First-principles data

Mo (space group Im-3m), Cl-F pair (Cl on Mo's site and F off-centre on a vacant Mo site), 108-site supercell
functional: RPBE on rescaled r2SCAN geometries
remark: the same calculation in r2SCAN missed its lab check on indium's pairs in Cu and Ag; may include binding to the vacancy beside F; the two sharing one site, which wasn't tried, may be lower; the interaction reaches far, so further shells and periodic images may matter
binding energy Eb in the most energetically favorable arrangement identified (positive values indicate attraction): 1.593 eV

Cu (space group Fm-3m, no. 225), Ag_Cu + B_i defect complex, cell with 108 lattice sites, defect–defect distance 4.07 Å, 1 bridging host atom, B 6-fold coordinated to Cu
functional: DFT-r2SCAN
remark: not checked against measurements; the lone B has another site of nearly the same energy
binding energy Eb (positive values indicate an attractive interaction): 0.004 eV

Ru (space group P6_3/mmc, no. 194), pair of off-center substitutional F atoms on Ru sites, supercell of 96 sites, the two F 2.22 Å apart on sites 2.65 Å apart, no host atom adjacent to both, 2 Ru around each
functional: PBEsol on rescaled r2SCAN geometries
remark: the same calculation in r2SCAN missed its lab check on indium's pairs in Cu and Ag; may include binding to the vacancy beside F
binding energy Eb (positive values indicate an attractive interaction): 1.520 eV